Calculated properties

crystal  symmetry  functional  calculated Eg^dir − Eg (mBJ) [eV]
monoclinic Pb₂GeS₄  C2/c  mBJ  0.16
HBO2  Cc  mBJ  0.35
rhombohedral CrF₆  R3̄  mBJ  0.04